With r2SCAN, we obtain for ScPtGaSi (scandium platinum gallium silicide) [#36] an atomic volume of 16 Å3/atom.

Calculations on K4OsO4 [C2/m] with r2SCAN yield an energy above hull (E_hull) of 11 meV atom⁻¹, a cohesive energy of the solid of 4.01 eV per atom, a crystal density of 3.99 g/cc and a ΔE_f with SOC of -1.461 eV per atom.

Calculations on C11H16ClNO3 [#2] with r2SCAN+rVV10 shifted to the HSE06 gap yield a direct-transition absorption onset at α = 1 × 10⁴ cm⁻¹ of 3.05 eV, a calculated optical absorption onset relative to E_g of 0.04 eV, a direct-transition absorption onset at α = 10 × 10⁴ cm⁻¹ of 3.31 eV, an absorption coefficient at 589 nm from direct transitions of 0.00 per μm and an ideal solar cell efficiency η (thickness L = 0.5 μm, direct absorption) of 2.9 %.

Calculations on Nb5In [P4/mmm] with r2SCAN (remark: metallic, and in good metals electrons carry most of the heat) yield a κ_e (Wiedemann–Franz, 300 K) of 25 W/(m K), a bulk modulus divided by modulus of rigidity of 3.38, a longitudinal sound velocity of 5.07 km s⁻¹, a transverse sound velocity of 2.34 km s⁻¹, a Debye velocity of 2.63 km s⁻¹, a Debye temperature of 296 K and a minimum lattice thermal conductivity of 0.77 W/(m K).

Calculations on Hf5NbC6 (hafnium niobium carbide) [#12] with r2SCAN yield a C44 of 211 GPa, a C55 of 210 GPa, a C66 of 204 GPa, a C15 of -9.6 GPa, a C25 of 10.1 GPa and a C35 of 0.1 GPa.

With r2SCAN, we obtain for Zr4Co3Si (zirconium cobalt silicide) [#6] a net magnetization of 0.1 μB per atom.

Calculations on Sr6IrIn2 [P21/c] with r2SCAN yield a μ_Ir of 0.11 μ_B and a μ_In of 0.27 μ_B.

Calculations on BaEu2I6 (barium europium iodide) [#162] with r2SCAN+rVV10 shifted to the HSE06 gap yield a direct-transition absorption onset at α = 1 × 10⁴ cm⁻¹ of 3.50 eV, a calculated optical absorption onset relative to E_g of 0.10 eV, a direct-transition absorption onset at α = 10 × 10⁴ cm⁻¹ of 3.91 eV, an absorption coefficient at 589 nm from direct transitions of 0.00 per μm and an ideal solar cell efficiency η (thickness L = 0.5 μm, direct absorption) of 1.2 %.

Calculations on monoclinic CeTaO4 [#14] with r2SCAN+U yield a modulus of the Ce atomic spin moment with SO coupling of 0.93 μ_B and a total spin magnetic moment with spin-orbit coupling of 0.99 μB per formula unit.

Calculations on BaAuScSe2S [#63] with r2SCAN yield a size of the S NMR quadrupolar coupling C_Q of 6.40 MHz and a S NQR frequency ν_NQR (highest line) of 3.48 MHz.

With r2SCAN, we obtain for intermetallic Sr2IrAuIn4 [#38] a calculated band gap including spin-orbit coupling of 0.00 eV.

Calculations on intermetallic La2PtZn3 [#25] with r2SCAN yield a hyperbolic window width of 0.00 eV and an average imaginary part of the interband relative permittivity (800–2500 nm) of 53.

With r2SCAN+U shifted to the HSE06 gap, we obtain for MgCoF4 (magnesium cobalt fluoride) [#121] a direct-transition absorption onset at α = 1 × 10⁴ cm⁻¹ of 5.55 eV, a calculated optical absorption onset relative to E_g of 0.05 eV, a direct-transition absorption onset at α = 10 × 10⁴ cm⁻¹ of 6.56 eV, an absorption coefficient at 589 nm from direct transitions of 0.00 per μm and an ideal solar cell efficiency η (thickness L = 0.5 μm, direct absorption) of 0.0 %.

With r2SCAN, we obtain for YRuSi3 [I4mm] a reflectance at 450 nm of 54 %, a reflectance at 550 nm of 54 %, a reflectance at 633 nm of 56 % and a reflectance at 650 nm of 56 %.

Calculations on NaCrGeSe3 [#11] with HSE06 yield a calculated min. direct gap of 1.40 eV.

With r2SCAN, we obtain for Ac2Mn2As2O3 [#139] an average manganese spin moment with its induced spin polarisation included of 3.99 μ_B.

With r2SCAN, we obtain for La8NiRuRh2 [P2/m] a size of the Ru NMR quadrupolar coupling C_Q of 54.4 MHz, a Ru NQR frequency ν_NQR (highest line) of 14.5 MHz, an electric field gradient V_zz at Rh of -5.57 ×10²¹ V/m² and a η of the EFG at Rh of 0.79.

With r2SCAN, we obtain for Cu2MnSiSe4 [Pmn21] a normalized volume derivative of the magnetic moment, (V/M)(dM/dV) of 0.09 and a modulus of hydrostatic compression of 66.8 GPa.

With r2SCAN, we obtain for CrAsS [#29] an electric field gradient V_zz at Cr of -0.124 ×10²¹ V/m², a η of the EFG at Cr of 0.92, a size of the Cr NMR quadrupolar coupling C_Q of 0.450 MHz, a Cr NQR frequency ν_NQR (highest line) of 0.255 MHz, an electric field gradient V_zz at As of 36.9 ×10²¹ V/m² and a η of the EFG at As of 0.05.

With HSE06, we obtain for CuHPO3·2H2O [#19] a magnitude of the largest Cu magnetic moment within atomic spheres of 0.79 μ_B.

Calculations on SrPd2SbAs [#139] with r2SCAN yield an Im ε_inter at ħω = 0.5 eV of 48, an Im ε_inter at ħω = 0.75 eV of 30, an Im ε_inter at ħω = 1 eV of 33, an Im ε_inter at ħω = 1.25 eV of 18, an Im ε_inter at ħω = 1.5 eV of 16 and an Im ε_inter at ħω = 2 eV of 9.3.

Calculations on KAuI4 (potassium gold iodide) [#14] with r2SCAN+rVV10 yield a 3p orbital population per K atom (occupied states) of 6.0, a centroid of the occupied K 3p PDOS (E_VBM = 0) of -13.16 eV, a 5d orbital population per Au atom (occupied states) of 9.4, a centroid of the occupied Au 5d PDOS (E_VBM = 0) of -4.24 eV, a 5p orbital population per I atom (occupied states) of 5.3 and a centroid of the occupied I 5p PDOS (E_VBM = 0) of -1.72 eV.

With r2SCAN, we obtain for rhombohedral pyrochlore La3Zn2Sb3O14 an atomic volume of 13 Å3/atom.

With r2SCAN, we obtain for Na3BiO3 [I-43m] a mean Bader basin volume V_Bader of Na of 8.8 Å3, a mean Bader basin volume V_Bader of Bi of 27.8 Å3 and a mean Bader basin volume V_Bader of O of 18.9 Å3.